Within r²SCAN+rVV10, a surface Cu atom (bonded to H and 8 Cu; level with the adsorbate-free surface's top heavy atom; one of 4 alike) beside adsorbed atomic H on pristine Cu(100) (coverage 0.99 × 10¹⁴ cm⁻²) is found to have a Cu–H bond length of 1.86 Å, a smallest bonded Cu–Cu distance of 2.48 Å and a longest Cu–Cu bond length of 2.53 Å.